gas-phase reaction WF2(OH)4 → WF(OH)4 + F by CCSD(T)//PBE0-D3(BJ) => BDE at 298 K 445.2 kJ mol⁻¹
calcium-doped Hf0.5Zr0.5O2 in the polar Pca2_1 phase, Ca on 3.12% of cation sites with compensating V_O on 1.56% of O sites, clamped to the polar phase's (001) plane at +1% biaxial strain, in its own lowest orientation, one quasi-random Zr16Hf15CaO63 cell by r2SCAN+rVV10 (remark: not checked against measurements) => shortest axis of the pseudocubic unit cell 5.022 Å, length of the middle pseudocubic axis 5.095 Å, maximum pseudocubic lattice parameter 5.306 Å
amorphous SiO2 surface bearing 4.1 OH per square nanometre, etch step (*O)3Si(OH) + HF(g) + HF(g) → (*O)2SiF(OH) + *OH + HF(g) (HF breaking the Si-O back bond, with a second HF as the proton's relay), at a site where one Si atom starts bonded to O at 1.60, O at 1.63, O at 1.64, O at 1.64 Å, 1.45 nm² cell by r2SCAN+rVV10 (remark: not checked against measurements; a better way to the gas may need less; one patch of a glass that a learned potential made; one site of one small amorphous model; the surface is metastable, as it has a lower form) => E_des of the gaseous product 0.26 eV
amorphous InGaZnO_x (In/Ga/Zn molar ratio 1/3/6), O atom (bonded to 1 In, 1 Ga and 2 Zn; 3.96 Å from the defect) at interstitial H (charge -1; as H on metal; nearest metals Zn at 1.7 Å, In at 1.9 Å, Zn at 2.8 Å, Zn at 2.9 Å and Zn at 3.2 Å) by LAK on r2SCAN geometries (remark: such values missed their lab check; a learned potential made the glass; usually not the lowest form at this charge) => NQCC C_Q for ¹⁷O -1.57 MHz